{"compound": "NaTiO(PO4)", "space_group": "P2_1/c, #14", "method": "r²SCAN with spin–orbit coupling", "valence spin splitting [meV]": 0.00, "valence spin splitting coefficient α [eV Å]": 0.00, "conduction spin splitting [meV]": 0.00, "conduction spin splitting coefficient α [eV Å]": 0.00}